| compound | symmetry | measured | method | remark | result |
|---|---|---|---|---|---|
| tetragonal ThCoB$_{4}$ | No. 139 | - | r²SCAN | the magnetic order is undecided | net magnetic moment 0.11 μB per atom |
| orthorhombic InI$_{2}$ | No. 52 | density = 4.71 g/cm³ (298 K) | r²SCAN+rVV10 | - | density 4.83 g/cm³; cohesive energy 2.43 eV/atom |